Relaxed structures from a DFT study of an ordered alloy with Mg on 1 of 8 Al sites in AlN (P63mc); wurtzite structure, neutral Al7MgN8 cell of symmetry P3m1, in shear on (10-10) along [-12-10]

They can include metastable forms, forms that only their symmetry keeps from distorting, and reference structures, such as a clean host or a free molecule. Many lattices were held, and may come from another functional.

The crystal with its guest (Al7MgN8, net moment 1 μB), relaxed in r2SCAN with the lattice free:
{"group": "Cm", "cell": {"a": 10.838, "b": 6.275, "c": 5.037, "beta": 90.05}, "sites": [["Al", "2a", 0.1668, 0, 0.9998], ["Al", "2a", 0.3331, 0, 0.4971], ["Al", "2a", 0.3357, 0.5, 0.4965], ["Al", "4b", 0.0825, 0.2474, 0.4982], ["Al", "4b", 0.4163, 0.2473, 0.0003], ["Mg", "2a", 0.1665, 0.5, 0.9963], ["N", "2a", 0.167, 0.5, 0.4098], ["N", "2a", 0.1672, 0, 0.3762], ["N", "2a", 0.3329, 0, 0.8774], ["N", "2a", 0.3464, 0.5, 0.8707], ["N", "4b", 0.0773, 0.2328, 0.8716], ["N", "4b", 0.4162, 0.2483, 0.3761]]}
